r2SCAN+rVV10 run on CaGaAlSe4 (calcium gallium aluminum selenide) (space group P4/nbm, no. 125) finished: calculated band gap Eg = 2.71 eV
r²SCAN run on intermetallic Zr3WFe8 (space group R3m, no. 160) finished: calculated band gap Eg = 0.00 eV
r²SCAN run on AlW4Se8 (space group F-43m) finished: calculated band gap Eg = 0.37 eV
HSE run on Cu2TiF8 (space group C2/m) finished: calculated band gap Eg = 4.92 eV
HSE run on CaAu2Si (calcium gold silicide) (space group Cmcm, no. 63) finished: calculated band gap Eg = 0.00 eV
r²SCAN run on Y2Ni6SiB (space group R-3m, no. 166) finished: calculated band gap Eg = 0.00 eV
HSE run on CsAg2ReBr8 (cesium silver rhenium bromide) (space group P-1, no. 2) finished: calculated band gap Eg = 0.00 eV
r2SCAN+rVV10 run on Sb5O7F (space group C2/m, no. 12) finished: calculated band gap Eg = 2.95 eV
r2SCAN+rVV10 run on C13H8ClF2NO (space group P-1, no. 2) finished: calculated band gap Eg = 3.02 eV
HSE run on C17H18BrO2P (space group P-1, no. 2) finished: calculated band gap Eg = 4.74 eV
HSE run on WO(PO4) (space group C2/c, no. 15) finished: calculated band gap Eg = 0.98 eV
HSE run on Rb2PbZrSe4 (rubidium lead zirconium selenide) (space group P2/m, no. 10) finished: calculated band gap Eg = 0.98 eV
r²SCAN run on intermetallic Nb6MoRu (space group Pm-3, no. 200) finished: calculated band gap Eg = 0.00 eV
r²SCAN run on intermetallic Sr2AuGa3 (space group Pmm2, no. 25) finished: calculated band gap Eg = 0.00 eV
HSE run on LaCrN2H (space group P4/mmm) finished: calculated band gap Eg = 0.00 eV
r²SCAN run on intermetallic Hf7Co2Bi2 (space group Imm2, no. 44) finished: calculated band gap Eg = 0.00 eV